| Compound | Symmetry | Case | Method | Remark | Formation energy from the elements [eV per atom] |
|---|---|---|---|---|---|
| BaSr | I41/amd, #141 | - | HSE | doubtful: it includes the strain energy of another functional's geometry | 0.01 |
| HfNbSn | I4/mmm | - | PET-OMAD-S (machine-learned potential) | - | -0.36 |
| Sr3In3SnGe2H3 | R3 | - | SCAN+rVV10 | - | -0.50 |
| Pb3Zn2Sn3S8 | Cm, #8 | - | GGA-PBEsol | - | -0.52 |
| Sn7Si5 | Cm, #8 | - | WC | doubtful: it includes the strain energy of another functional's geometry | 0.20 |
| CrAlSe3 | P21/m | sheet, 1 layer | LDA | doubtful: it includes the strain energy of another functional's geometry | -0.54 |
| Sc2N | R-3m | - | GGA-PBEsol | - | -1.38 |
| Hf2TiRu4Al | Pmmm, #47 | - | LDA | doubtful: it includes the strain energy of another functional's geometry | -0.73 |
| In2AsSb | Pmc21 | - | r²SCAN+SOC | doubtful: it includes the strain energy of another functional's geometry | -0.30 |
| SrPd2Si2 | I4/mmm, #139 | - | r²SCAN | - | -0.77 |
| Nb2WSeS5 | Cm, #8 | - | HSE06+D3(BJ) | doubtful: it includes the strain energy of another functional's geometry | -0.99 |
| Sr4PbSe5 | I4/m, #87 | - | GGA-PBEsol | - | -1.77 |
| Ru7Rh2Pt5 | P3m1 | - | GGA-PBEsol | - | 0.02 |
| Au2Ag8In | C2/m, #12 | - | r²SCAN+rVV10+SOC | doubtful: it includes the strain energy of another functional's geometry | -0.05 |
| Al8As3PSb4 | C2, #5 | - | GGA-PBEsol | - | -0.27 |
| Cu2SiSe3 | Imm2, #44 | - | PET-MAD-S 1.6 (machine-learned potential) | - | -0.35 |